formula & space group & system & theory & remark & result \\
\hline
Ga2O3 & Pbcn, orthorhombic & -0.5% biaxial strain in the (010) plane & HSE & - & first-shell Ga bond distance (max.) 2.119 Å; relative change in the (010) interplanar spacing 0.360 % \\
Zn4SSe3 & Pmmm, orthorhombic & - & r²SCAN & - & volumetric mass density 6.069 g/cc; average nearest-neighbor distance 2.594 Å; lattice constant a 3.704 Å; b 5.264 Å; c lattice constant 7.445 Å; average nearest-neighbor distance at the 6-coordinate Zn site 2.628 Å \\
LaYPd2Ga2 & P-3m1 & on the lattice of LaScPd2Ga2 & r²SCAN & - & density of states within about 0.2 eV of the Fermi energy 0.660 states/eV per atom; intraband plasma frequency ω_p (isotropic average) 4.198 eV; basal-plane Drude plasma energy ħω_p 4.197 eV; intraband plasma energy for polarisation parallel to the c axis 4.199 eV; orientationally averaged ρλ figure of merit 13.55 10⁻¹⁶ Ω m²; ab-plane ρ × λ 14.05 10⁻¹⁶ Ω m² \\
Sn3NiN & Cmcm & - & PBEsol+DMFT & - & calculated E_gap 0.00 eV \\
YHfSb & P4/nmm, tetragonal & - & GGA-PBEsol & - & formation enthalpy -0.81 eV per atom \\
In3AlP4 & I-42m, tetragonal & - & r²SCAN & - & lowest Γ-point phonon frequency excluding acoustic modes (imaginary reported as negative) 77.94 cm^-1; average κ_L at room temperature 34.83 W/(m·K); phonon thermal conductivity κ_ph in the plane normal to c at room temperature 35.82 W/(m·K); lattice thermal conductivity κ_L along c at room temperature 32.86 W/(m·K); average κ_L at room temperature (isotopically pure) 35.03 W/(m·K) \\
BaCu2P4 & Fddd, orthorhombic & - & r²SCAN & - & lowest Γ-point phonon frequency excluding acoustic modes (imaginary reported as negative) 15.31 cm^-1 \\
Sn2SSe2Te & P3m1 & - & r²SCAN & - & density of states within about 0.2 eV of the Fermi energy 0.181 states/eV per atom \\
FrCsAt2 & P4/mmm, tetragonal & - & r²SCAN & - & highest phonon frequency at q = 0 for the cell used in the calculation 52.86 cm^-1; excess enthalpy over a mechanical mixture of Pm-3m FrAt and Pm-3m CsAt 1.108 meV atom⁻¹ \\
Zn5Ge & C2/m, monoclinic & - & vdW-DF3-opt1 & doubtful: it includes the strain energy of another functional's geometry & formation enthalpy 0.09 eV per atom \\
Sc2B3N5 & I-4m2, tetragonal & at 2 GPa & DFT-LDA & - & volume per atom 8.4 Å3/atom \\
In3GaS4Te2 & Cm, monoclinic & - & optPBE-vdW & - & excess enthalpy over a mechanical mixture of I41md Ga2S2Te and I41md In2S2Te 0.384 meV atom⁻¹ \\
AlCd & P-6m2 & 1 + 1 superlattice & r²SCAN & - & density of states within about 0.4 eV of the Fermi energy 0.382 states/eV per atom \\
V2MoMn & F-43m, cubic & - & HSE03 & without LO-TO splitting & highest Γ-point phonon frequency 323 cm^-1 \\
MgRuIn & Pmmm, orthorhombic & - & HISS & - & K_0 100 GPa \\
Nb3Co2Cu & P-3m1, trigonal & -2% uniaxial strain along [11-20] & MACE-MPA-0 (machine-learned potential) & - & volume per atom 14.5 Å3/atom \\